First-principles data

HgBa$_2$CdO$_4$ [P4/mmm, no. 123] by RPBE (remark: doubtful: it includes the strain energy of another functional's geometry) → formation energy -1.6 eV per atom
MgPbSn [Fmmm, no. 69] by PBEsol → formation energy 0.0 eV per atom
rock-salt GeS [Fm-3m] by rSCAN → formation energy -0.2 eV per atom [measured: GeS (Pnma): formation enthalpy = -69 kJ/mol (298 K)]
ordered PbS0.25Se0.25Te0.5 [C2, #5] by LDA → formation energy -0.4 eV per atom
Sr$_2$HfSnO$_6$ [Fm-3m, no. 225] by PBE → formation energy -2.7 eV per atom
GeBi2S2Te2 [R3m] by rev-vdW-DF2 → formation energy 0.0 eV per atom
LaRu$_2$P$_2$ [I4/mmm, no. 139] by SevenNet-0 (machine-learned potential) → formation energy -1.1 eV per atom
TiPb2TaO6 [Fm-3m] by PBEsol → formation energy -2.3 eV per atom
IrCuAl$_6$ [P-6m2, no. 187] by BLYP (remark: doubtful: it includes the strain energy of another functional's geometry) → formation energy -0.3 eV per atom
SnReS4 [P-6m2] by r²SCAN+rVV10 → formation energy -0.3 eV per atom
GaAlAs$_2$ [P3m1, no. 156] by PBEsol → formation energy -0.4 eV per atom
vacancy-ordered double perovskite cesium tin(IV) chloride [Fm-3m, no. 225] by MACE-MPA-0 (machine-learned potential) → formation energy -1.7 eV per atom
Ge$_2$O$_3$ [P2$_1$/c, no. 14] by PBE → formation energy -1.3 eV per atom
InGaAsI [P-6m2, no. 187] by rev-vdW-DF2 → formation energy -0.2 eV per atom
HfCoPdSi$_2$ [I-4m2, no. 119] by MACE-MPA-0 (machine-learned potential) → formation energy -0.7 eV per atom
MoSn2Se6 [C2/m] by r²SCAN+rVV10 (remark: doubtful: it includes the strain energy of another functional's geometry) → formation energy -0.4 eV per atom
NaLaHf$_2$Se$_6$ [Amm2, no. 38] by PBE → formation energy -1.3 eV per atom
ZrWN$_2$ [P-6m2, no. 187] by WC → formation energy -1.1 eV per atom
NbZrO$_4$ [P4/mmm, no. 123] by SevenNet-l3i5 (machine-learned potential) → formation energy -2.7 eV per atom
WC-type niobium mononitride by LDA → formation energy -1.6 eV per atom [measured: NbN (phase not stated): formation enthalpy = -56.2 kcal/mol (298 K)]
TiSnGe2O8 [Cmmm] by PBE (remark: doubtful: it includes the strain energy of another functional's geometry) → formation energy -1.9 eV per atom
ZrSnSe$_4$ [Imma, no. 74] by PBEsol → formation energy -0.8 eV per atom
YZr$_2$Ni$_3$Al$_3$ [Imm2, no. 44] by PET-OMat-S (machine-learned potential) → formation energy -0.6 eV per atom
LiMn$_3$Ni$_2$O$_8$ [Imm2, no. 44] by PBE+U → formation energy -1.8 eV per atom
MgY$_2$Se$_4$ [P-6m2, no. 187] by LDA → formation energy -1.4 eV per atom
MgHgZn$_3$S$_5$ [R3m, no. 160] by rSCAN (remark: doubtful: it includes the strain energy of another functional's geometry) → formation energy -0.9 eV per atom
MgHfHg$_6$ [P-6m2, no. 187] by PET-OMat-S (machine-learned potential) → formation energy 0.0 eV per atom
HoVB4 [Pbam] by PBE → formation energy -0.7 eV per atom
HfSi2N4 [Pm] by LDA (remark: doubtful: it includes the strain energy of another functional's geometry) → formation energy -1.6 eV per atom
MnZn3 [P63/mmc] by revTPSS (remark: doubtful: it includes the strain energy of another functional's geometry) → formation energy 0.0 eV per atom
IrRu2Co [P-6m2] by LDA (remark: doubtful: it includes the strain energy of another functional's geometry) → formation energy 0.1 eV per atom
RbKMnF$_5$ [C2/m, no. 12] by PBE+U → formation energy -3.0 eV per atom